Calculated properties

Q: What does HSE give for Zn_Si in beta-N4Si3 (-1 charge state, S = 1/2, symmetry close to Cs)?
A: The net spin magnetization summed over all N sites is 0.98 electrons, the net spin magnetization summed over all Si sites is 0.01 electrons and the net spin magnetization summed over all Zn sites is 0.01 electrons.